Calculations on BaO(001) (rock salt type) with a Pt3Sn(111) overlayer with r2SCAN+rVV10 with HSE06 band edges yield an electron barrier of 2.16 eV.
Calculations on P-3m1 La2O3(0001) on I4/mmm WSi2(110) with r2SCAN+rVV10 (remark: an idealized interface; this method failed its lab check) yield an inverse interface capacitance with relaxed ions of 0.0 m²/F and an added equivalent oxide thickness with relaxed ions of 0.0 Å.
With r²SCAN, we obtain for CaBi2 on an AlGaAs2(001) substrate an interface energy of -0.32 J/m².
With dielectric-dependent PBE0, we obtain for the amorphous Si0.7Er0.3O1.85/4H-SiC interface (remark: a learned potential made the glass; 4f levels left out) a calculated insulator gap of 7.895 eV.
With r2SCAN+rVV10 with HSE06 band edges, we obtain for the CaF2(111) (Fm-3m)/SiO2(110) (I-42d) interface a valence offset (film less substrate) of -0.97 eV and a conduction offset (film less substrate) of 0.69 eV.
With r2SCAN+rVV10, we obtain for YGe(010) (Cmcm) grown on CuBSe2(110) (I-42d) (remark: this method failed a lab check: work of separation) a work of separation of 1.07 J/m².
Calculations on ScZn on an InAlAs2(001) substrate with r²SCAN yield an interface energy of -0.46 J/m².
Calculations on YSi on Si(111) with r2SCAN with HSE06 band edges (remark: this method failed its lab check) yield an electron barrier of 0.44 eV and a hole barrier of 0.68 eV.
With r2SCAN+rVV10, we obtain for MgTiO3(10−14) (ilmenite type) with an Os(0001) overlayer a spacing of 1.85 Å.
Calculations on the CaTi2O4(001) (Cmcm)/AlN(10-10) (P63mc) contact with r2SCAN+rVV10 with HSE06 band edges (remark: this method failed a lab check: a barrier's change between two metals on one substrate) yield an electron barrier of 2.26 eV and a hole barrier of 3.38 eV.
With r2SCAN with hybrid band edges, we obtain for the amorphous Hf0.8Sc0.2O1.9/4H-SiC interface (remark: a learned potential made the glass) a hole barrier of 2.198 eV.
Calculations on the Ti5Al2C3(0001) (R-3m)/CdS(10-10) (P63mc) contact with r2SCAN+rVV10 with HSE06 band edges (remark: this method failed a lab check: a barrier's change between two metals on one substrate) yield an electron barrier of 0.58 eV and a hole barrier of 1.61 eV.
With r2SCAN+rVV10, we obtain for F-43m NiMnSb(100) on I4/mmm NbGa3(001) a work of separation of 2.89 J/m², a shortest distance across of 2.24 Å and a contact potential of -0.69 eV.
Calculations on Ag2O3(110) (Fdd2) grown on CaAgAs(10-10) (P-62m) with r2SCAN+rVV10 yield a work of separation of 4.01 J/m², a shortest distance across of 1.75 Å and an interface dipole of 2.74 eV.
With HSE06+SOC, we obtain for In0.1875Al0.625Ga0.1875N/Al0.5625Ga0.4375N on GaN(10−10) (remark: this method failed a lab check: barrier for holes) a hole barrier from the first layer into the second of 0.042 eV.
Calculations on Nb2O5(111) (B-type pentoxide type) with a Fe(110) overlayer with r2SCAN+rVV10 (remark: this method failed a lab check: a work of adhesion's change between two substrates) yield a work of separation of 1.77 J/m², a work of adhesion (at most twice the metal's surface energy) of 1.77 J/m² and a contact angle of 112 degrees.
Calculations on In(101) (I4/mmm) grown on CaZn2P2(0001) (P-3m1) with r2SCAN+rVV10 (remark: this method failed a lab check: work of separation) yield a work of separation of 0.73 J/m².
Calculations on CaSnO3(010) (Pnma) grown on BaZnOS(010) (Cmcm) with r2SCAN+rVV10 yield a work of separation of 0.76 J/m², a shortest distance across of 2.61 Å and an interface dipole of 0.76 eV.
With r2SCAN with HSE06 band edges, we obtain for Ta5Si3 on a N-terminated diamond(110) substrate (remark: this method failed its lab check) an electron barrier of 2.66 eV and a hole barrier of 2.63 eV.
Calculations on TaPd2 on a 6H-SiC(000-1) substrate with r2SCAN with HSE06 band edges (remark: this method failed its lab check) yield an electron barrier of 0.86 eV and a hole barrier of 2.04 eV.
With r2SCAN+rVV10 with HSE06 band edges, we obtain for the Ag2F(01-11) (P-3m1)/Cu2SiS3(010) (Cc) contact (remark: this method failed a lab check: a barrier's change between two metals on one substrate) an electron barrier of 1.70 eV and a hole barrier of 0.81 eV.
With r2SCAN+rVV10, we obtain for Pm-3m RuAl(100) on R-3m Ti8C5(01-12) a work of separation of 6.48 J/m², a shortest distance across of 1.98 Å and a contact potential of 0.89 eV.
With r2SCAN+rVV10, we obtain for MnBi(10-10) (P63/mmc) grown on Sc2Te3(001) (Fddd) (remark: this method failed a lab check: work of separation) a work of separation of 0.89 J/m².
Calculations on TiSi on a ZnSe(001) substrate with r²SCAN yield an interface energy of 0.63 J/m².
Calculations on B-terminated Ta2B(001) (CuAl2 type) with a Cu(111) overlayer with r2SCAN+rVV10 yield a work of separation of 3.80 J/m², a work of adhesion (at most twice the metal's surface energy) of 3.71 J/m², a contact angle of 0 degrees and a spacing of 1.67 Å.
With r²SCAN, we obtain for Er3Si5(11-21)/Si(001) contact with Ga dopant atoms on interfacial Si sites (areal density 1.69 × 10¹⁴ cm⁻²) (remark: an idealized interface; this method failed its lab check) an electron barrier of 0.55 eV and a hole barrier of 0.23 eV.
With r²SCAN, we obtain for C54-TiSi2(010)/Si(001) interface with interstitial O (areal density 1.35 × 10¹⁴ cm⁻²) (remark: the contact is strongly strained; an idealized interface; this method failed its lab check) an energy relative to the main interface site (as an interstitial, in the interior of Si) of 0.70 eV, an energy relative to the main interface site (as an interstitial, in the interface) of 0.00 eV and an energy relative to the main interface site (as an interstitial, in the interior of C54-TiSi2) of 1.93 eV.
Calculations on the Ge–ZnS0.1875Se0.8125 heterointerface grown on Ge(110) with HSE06+SOC (remark: this method failed a lab check: barrier for electrons) yield an electron barrier from the first layer into the second of 0.026 eV.
Calculations on WRh3 on a GaAs(100) substrate with r2SCAN with HSE06 band edges (remark: this method failed its lab check) yield an electron barrier of 0.66 eV and a hole barrier of 0.56 eV.
Calculations on NiSi on a 4H-SiC(0001) substrate with r²SCAN yield an interface energy of 1.93 J/m².
With r²SCAN, we obtain for Nb5Sb4 on a SiGe(110) substrate an interface energy of 0.76 J/m².
Calculations on P63/mmc TiSe(10-10) on P3121 Te(10-10) with r2SCAN+rVV10 yield a shortest distance across of 2.82 Å and an interface dipole of -0.65 eV.